First-principles data

[HSE06+D3(BJ)] C₃₄H₂₀F₄O₂ [P1̄], external pressure of 3 GPa (remark: without LO-TO splitting): maximum zone-center phonon frequency (no LO-TO splitting) = 3288 1/cm
[PBEsol+SOC] neptunium triiodide, isolated sheet: maximum atom-resolved spin moment = 3.630 Bohr magnetons, highest atom-resolved orbital moment mL in absolute value = 3.998 Bohr magnetons
[HSE06] pyrochlore Y₂V₂O₇, +2.25% (111) biaxial strain: magnetic moment = 0.18 μ_B/atom
[r2SCAN] Zn₄SnS₅ [R3̄m]: formation enthalpy = -0.59 eV atom⁻¹
[PET-MAD-S 1.6 (machine-learned potential)] Ru₃MoN₂ [P3m1]: mean atomic volume = 11.2 A^3/atom
[PET-MAD-S 1.6 (machine-learned potential)] Cs2PbBr4 [C2/m]: lowest zone-centre optic mode frequency (negative when imaginary) = 36.23 1/cm
[HSE06] Ag₂CdSiS₂Se₂ [C2], +0.8% (001) biaxial strain: strong optical absorption onset E_onset at 10 μm⁻¹ = 3.398 eV, R(589 nm) = 19.71 %, RI at 589 nm = 2.591, extinction coefficient k at 589 nm = 0.114, RI at 193 nm = 2.155, extinction coefficient k at 193 nm = 1.459
[r2SCAN+SOC] EuS₂ [P2₁/c]: electronic DOS in a window of about ±0.4 eV centered on the Fermi energy = 1.246 states/eV per atom, maximum atom-resolved spin moment = 6.171 Bohr magnetons, highest atom-resolved orbital moment mL in absolute value = 0.541 Bohr magnetons
[PBEsol] CrGa₁₂ [Im3̄]: bulk modulus B = 78 GPa
[r2SCAN-L] CeNi2P2 [I4/mmm], -1.6% biaxial strain in the (100) plane (remark: doubtful: the average over energy may be far from the value at the Fermi level itself, and can even change the other way): electronic DOS in a window of about ±0.2 eV centered on the Fermi energy = 1.006 states/eV per atom
[RPA@PBEsol] Rh2Au [P-3m1] (remark: doubtful: it includes the strain energy of another functional's geometry): formation enthalpy = 0.13 eV atom⁻¹
[PBEsol] Ga₆Al₂P₅Sb₃ [R3m], -0.8% (112̄0) biaxial strain: strain energy = 1.431 meV per atom, avg. in-plane stress (+ = tension) = -1.102 GPa
[PET-OMat-S (machine-learned potential)] LaIrGe₂ [Cmcm]: lowest zone-centre optic mode frequency (negative when imaginary) = 38.52 1/cm
[HSE06] Sr2CuF6 [Cmce], +1% uniaxial strain along [100]: magnetic moment = 0.11 μ_B/atom
[HSE06] Ba₂ScAl₃O₈ [P3]: computed lowest direct bandgap = 5.435 eV
[r2SCAN] MgLaCo₂Sb₂ [P3̄m1]: formation enthalpy = -0.45 eV atom⁻¹
[PBEsol] Sc₂GeS₄ [Fd3̄m]: computed E_gap = 0.54 eV
[HSEsol] TiVCr [Imma]: mean atomic volume = 13.5 A^3/atom
[MACE-MPA-0 (machine-learned potential)] IrCoCu₂Al₆ [P3m1]: bulk modulus B = 135 GPa
[M11-L] iridium monoboride [Cmcm]: electronic DOS in a window of about ±0.2 eV centered on the Fermi energy = 0.112 states/eV per atom
[r2SCAN+D3(BJ)-ATM] C₁₆H₁₂Te₂ [P2₁]: mean atomic volume = 11.9 A^3/atom
[PBEsol] Nb₂Mo₅ [I4/mmm]: bulk modulus B = 252 GPa
[HSE06] Ir₄CuAuZn₆ [P2/m]: computed E_gap = 0.00 eV
[r2SCAN] TaNbMn₂Ni₄ [P4/mmm]: electronic DOS in a window of about ±0.2 eV centered on the Fermi energy = 0.654 states/eV per atom, spin polarization around the Fermi energy = -52.92 %, maximum atom-resolved spin moment = 3.047 Bohr magnetons
[HSE06] MoCoGaC [P-6m2]: formation enthalpy = 0.09 eV atom⁻¹
[PET-MAD-S 1.6 (machine-learned potential)] Ge₂W [I4/mmm]: mean atomic volume = 15.0 A^3/atom
[HSE06] In₂PdAu₃Sn₃ [P3m1]: formation enthalpy = -0.20 eV atom⁻¹
[GLLB-SC] Pb2Cd2SSe3 [Cm], at 4.5 GPa (remark: doubtful): electron effective mass = 0.21 m_0
[HSE06] zinc-blende CdTe [F-43m], +1.5% shear strain between [001] and [110]: computed E_gap = 1.47 eV; vs experimental value: unstrained CdTe (F-43m): band gap 1.5 eV (bulk)
[GAM] Ir₇Ga₃ [C2/m], with the lattice vectors of Co₇Ga₃ (remark: doubtful: a control may not isolate what it is meant to, or may not be quite as described): electronic DOS in a window of about ±0.2 eV centered on the Fermi energy = 0.531 states/eV per atom
[HSE06] NiAg2Mn2O6 [R3], at 6 GPa: magnetic moment = 0.18 μ_B/atom
[r2SCAN] SrMnNiAs₂ [I4̄m2]: computed E_gap = 0.00 eV